DFT results

compound & case & functional & remark & ground-state intrinsic atomic orbital (IAO) charge on the silicon atom [e] \\
\hline
Si(001)–Si3N4 interface & Si atom (bonded to 3 N at 1.64 to 1.69 Å; 2.8 Å from the defect's centre; 3.6 Å into the amorphous Si3N4 from the interface) at an N vacancy (charge +1; 3.2 Å into the amorphous Si3N4 from the interface) in a stack & HSE06 & one small model of the interface & 1.53 \\